Calculations on triclinic Fe3AlInSi3 (P-1, triclinic) ((001) plane strained biaxially by -2%) with DFT-r2SCAN yield a mean in-plane stress, positive in tension of -7.706 GPa.

With DFT (LDA), we obtain for Zr5Ru4Co (P4/mmm) (at 12 GPa) (remark: doubtful) a density of states within about 0.2 eV of the Fermi level of 0.455 states/eV per atom.